First-principles data

## hexagonal Ti₃Co₃Ge₂Si (space group No. 189), ε_[112̄0] = -1%, uniaxial
DFT-PBEsol results
cell length a: 6.070 Å
lattice parameter c: 3.674 Å
theoretical density: 7.034 g cm⁻³
mean NN distance: 2.417 Å
d_min(Co–first shell): 2.326 Å
longest Co bond length in the first coordination shell: 2.906 Å

## monoclinic Ca₂Ti₂SnO₈ (space group No. 12)
DFT-r2SCAN results
theoretical bandgap: 3.45 eV

## tetragonal Ba₂SrSn₂O₇ (space group No. 139), at a pressure of 10 GPa
DFT-HSE06 results
theoretical minimum direct energy gap: 4.905 eV

## rhombohedral Pt₃Cu₄ (space group No. 160), at a pressure of 6 GPa
MEAM (force field) results
V/N: 13.2 Å3/atom

## tetragonal LaPtAuAl₂ (space group No. 129)
DFT-PBEsol results
D(E) averaged from about 0.2 eV below to about 0.2 eV above EF: 0.625 states/eV per atom

## hexagonal Hf₃Zr₃CoBi₂ (space group No. 189), biaxial ε∥ = +1%, (0001) plane
TPSS results
D(E) averaged from about 0.2 eV below to about 0.2 eV above EF: 0.719 states/eV per atom

## rhombohedral BaAl₂TiO₆ (space group No. 148)
DD-r²SCANH results
theoretical minimum direct energy gap: 6.393 eV
median photon energy hν for optical transitions: 12.50 eV

## tetragonal Ba₃V₂O₇ (space group No. 139), ferromagnetic order
DFT (LDA) results
magnetization M: 0.06 μ_B/atom